DFT results

| compound | case | method | remark | energy barrier for the domain wall to step through the defect in the easier direction [eV] | domain-wall step barrier through the defect, harder direction [eV] | highest overall energy barrier for domain-wall motion past the defect in the easier direction [eV] | ΔE_barrier for the DW to pass the defect, overall, harder direction [eV] | ΔE‡ for motion of the undefected domain wall, same area of wall [eV] |
|---|---|---|---|---|---|---|---|---|
| Y in place of Al at the 180° domain wall on (10-10) in wurtzite AlN | the zigzag inversion boundary IDB*, charge 0, one defect per 185 Å² of wall, wall moving held flat | PBEsol on r2SCAN+rVV10 geometries | not checked against measurements | 5.496 | 5.671 | 5.694 | 5.694 | 5.594 |